Ni5Sb4Se [#194] / r2SCAN / shear modulus: 31 GPa / Young's modulus: 87 GPa
YSiS3 [#148] / r2SCAN / shear modulus: 14 GPa / Young's modulus: 35 GPa
HfNbO4 [#65] / r²SCAN+rVV10 / shear modulus: 88 GPa / Young's modulus: 235 GPa
CsTlZrTe3 [#14] / r2SCAN / shear modulus: 6 GPa / Young's modulus: 15 GPa
Li2LaY2Ga [#123] / r2SCAN / shear modulus: 23 GPa / Young's modulus: 56 GPa
In4As3Te [I-42m] / r²SCAN+rVV10 / shear modulus: 9 GPa / Young's modulus: 26 GPa
CaTl2 [P63/mmc] / r2SCAN / shear modulus: 19 GPa / Young's modulus: 48 GPa
BeIrSbSe2 [#29] / r²SCAN+rVV10 / shear modulus: 73 GPa / Young's modulus: 182 GPa
YBi7Mo4O24 [#1] / r2SCAN / shear modulus: 44 GPa / Young's modulus: 104 GPa
Ba3Sc4O9 [#148] / r2SCAN / shear modulus: 67 GPa / Young's modulus: 172 GPa
RaLa4Ti4O15 [#165] / r2SCAN / shear modulus: 81 GPa / Young's modulus: 209 GPa
Cs2K2CuCdSnAs [Pmma] / r2SCAN / shear modulus: 6 GPa / Young's modulus: 15 GPa
tungsten(IV) oxide [#136] / r²SCAN+U / shear modulus: 99 GPa / Young's modulus: 264 GPa
LiHgAsS4 [#82] / r²SCAN+rVV10 / shear modulus: 16 GPa / Young's modulus: 42 GPa
Li2MgSc4Ge2Si6O24 [#2] / r2SCAN / shear modulus: 54 GPa / Young's modulus: 130 GPa
Ba3LaRuO6 [#167] / r2SCAN / shear modulus: 44 GPa / Young's modulus: 117 GPa
AlW2O6 [#136] / r2SCAN / shear modulus: 153 GPa / Young's modulus: 390 GPa
MgZrTe2 [#194] / r²SCAN+rVV10 / shear modulus: 47 GPa / Young's modulus: 116 GPa
HfVO3 [#161] / r²SCAN+U / shear modulus: 77 GPa / Young's modulus: 203 GPa
Mg8Ni3Mn2O13 [#8] / r²SCAN+U / shear modulus: 114 GPa / Young's modulus: 281 GPa
PbV2O5 [Pmmn] / r²SCAN+U / shear modulus: 41 GPa / Young's modulus: 100 GPa
ordered W0.5Mo0.5S2 [#164] / r²SCAN+rVV10 / shear modulus: 41 GPa / Young's modulus: 101 GPa
Ca4Ti2Ta3N9 [#10] / r2SCAN / shear modulus: 157 GPa / Young's modulus: 378 GPa
ordered Mg0.5Zn0.5Se [#31] / r²SCAN+rVV10 / shear modulus: 22 GPa / Young's modulus: 59 GPa
CsAl(CN2)2 [#91] / r2SCAN / shear modulus: 8 GPa / Young's modulus: 21 GPa
Ba6Fe4Ga2Si3O21 [#3] / r²SCAN+U / shear modulus: 38 GPa / Young's modulus: 99 GPa
ZrV(BO3)2 [R-3] / r2SCAN / shear modulus: 75 GPa / Young's modulus: 195 GPa
Pb3Hf2O9F2 [#15] / r²SCAN+rVV10 / shear modulus: 50 GPa / Young's modulus: 129 GPa
Ti2Fe4GaAs [#123] / r2SCAN / shear modulus: 140 GPa / Young's modulus: 348 GPa
Sc2ZrC4 [#123] / r2SCAN / shear modulus: 81 GPa / Young's modulus: 209 GPa
Zr5IrSb3 [#193] / r2SCAN / shear modulus: 61 GPa / Young's modulus: 157 GPa
ordered Ga0.25Al0.75As [#156] / r²SCAN+rVV10 / shear modulus: 45 GPa / Young's modulus: 112 GPa